Simulation summary

- BaO6RhTe, (11-20) slab, about 8 Å thick (on the ordered crystal's own axes), with Se for the outermost O: HISS (remark: doubtful: this k-mesh is coarse for a metal) workfunction 5.80 eV
- HfMg2Zn3, (101) slab, about 12 Å thick ({310} on the underlying cubic axes): HSE12+SOC workfunction 4.00 eV